Calculations on a free-standing (210) film of 4 cation layers cut from brookite (Pbca) TiO2 (indexed on a 9.2 × 5.4 × 5.1 Å cell, with 4 HF taken up on each face per 73 Å² cell) with PBEsol on r2SCAN+rVV10 geometries (remark: not checked against measurements) yield a surface formation energy (mean of both faces, relative to the crystal and free HF at 0 K) of -0.5 J m⁻² and an E_ads per HF on the clean slab (negative if exothermic) of -1.423 eV.

Calculations on a free-standing (011) film of 8 cation layers cut from antipolar orthorhombic (Pbca) HfO2 (indexed on a 10.0 × 5.2 × 5.0 Å cell, with 6 H2O taken up on each face per 72 Å² cell) with PBEsol on r2SCAN+rVV10 geometries (remark: the same calculation in r2SCAN+rVV10 missed its lab check) yield a surface formation energy (mean of both faces, relative to the crystal and free H2O at 0 K) of -0.2 J m⁻² and an E_ads per H₂O on the clean slab (negative if exothermic) of -1.527 eV.

Calculations on an unsupported (112̄0) slab of corundum-type α-Al₂O₃ (space group R3̄c) containing 6 cation layers (indexed on a 4.8 × 4.8 × 13.0 Å cell, with 1 × (3 O replaced by 2 N) on each face per 36 Å² cell) with r2SCAN+rVV10 (remark: not checked against measurements) yield a surface formation energy (mean of both faces, relative to the crystal and free NH3 and H2O at 0 K) of 4.9 J m⁻², an energy of formation from bulk α-phase (corundum, R3̄c), free NH₃ and free H₂O at 0 K of 903.9 meV per cation, an E_sub per 2 N replacing 3 O (bare film reference, NH₃ source, H₂O by-product, negative if favorable) of 5.227 eV, a size of the vacuum-level shift from one face to the other of 0.00 eV and a ΔIP vs. bare film (bulk VBM reference, mean of both surfaces) of -1.19 eV.

Calculations on the (331) surface of cubic Ni (space group Fm3̄m) (unreconstructed, vicinal to (111)) with RPBE on rescaled PBEsol geometries (remark: not checked against measurements) yield a surface formation energy of 2.0 J m⁻². Experiment gives Ni (Fm-3m) a mean surface energy of 1.9 J/m² (at high temperature, weighted wire creep).

With PBEsol on r2SCAN+rVV10 geometries, we obtain for an isolated slab with 5 metal-atom layers built from bulk P42/nmc Hf₀.₅Zr₀.₅O₂ in the (101) orientation (indexed on a 3.6 × 3.6 × 5.2 Å cell, Hf and Zr in alternate planes, bare) (remark: not checked against measurements; it may have no barrier to the lower form; only metastable) a surface formation energy (mean of both faces) of 1.2 J m⁻², a relative energy with the bulk monoclinic (P21/c) phase set to zero of 449.1 meV per cation and a size of the vacuum-level shift from one face to the other of 0.02 eV.

With GGA-PBEsol, we obtain for the (375) surface of NiSi₂ (fluorite structure, unreconstructed, terrace ending in a whole Si-Ni-Si layer, vicinal to (111), second lowest-energy edge termination in PBEsol at midway chemical potentials, whose least coordinated atom is Si with 5 neighbours, stoichiometric) (remark: not checked against measurements) a surface formation energy of 1.5 J m⁻².

With r2SCAN+rVV10, we obtain for a Pbcn ZrO₂ (110) slab in vacuum (6 cation layers) (indexed on a 5.0 × 5.6 × 5.2 Å cell, bare, held to its symmetry) (remark: not checked against measurements; the Pbcn crystal isn't quite a minimum; keeps its phase only while its symmetry is held) a surface formation energy (mean of both faces) of 1.7 J m⁻², a relative energy with the bulk monoclinic (P21/c) phase set to zero of 492.4 meV per cation, an energy relative to the most stable structure found for this film of 44 meV per cation and a size of the vacuum-level shift from one face to the other of 0.00 eV.

Calculations on a free-standing (112̄0) La₂O₃ slab (hexagonal, P-3m1) comprising 8 cation layers (indexed on a 3.9 × 3.9 × 6.1 Å cell, with 4 H2O taken up on each face per 41 Å² cell) with LDA on r2SCAN+rVV10 geometries (remark: the same calculation in r2SCAN+rVV10 missed its lab check) yield a surface formation energy (mean of both faces, relative to the crystal and free H2O at 0 K) of -1.2 J m⁻² and an E_ads per H₂O on the clean slab (negative if exothermic) of -1.549 eV.